First-principles data

monoclinic AuLa2S4 (P2_1/c, monoclinic); r²SCAN; mean atoms-in-molecules (AIM) basin volume for La 20.6 Å3; mean atoms-in-molecules (AIM) basin volume for Au 22.7 Å3; mean atoms-in-molecules (AIM) basin volume for S 24.6 Å3
orthorhombic Ga2Ir3Mg3 (Immm, orthorhombic); r²SCAN; N(E_F) with SOC 0.31 per eV per atom
hexagonal Mn6LaAs4 (P-6m2, hexagonal); r²SCAN; V/N 18 A^3/atom
tetragonal CeCaH5 (I4_1md, tetragonal); HSE; calculated band gap 1.5 eV